DFT results

With DFT (r2SCAN), we obtain for Li$_3$NiGa$_2$ (space group Imm2, No. 44) a heat of formation of -0.31 eV atom⁻¹.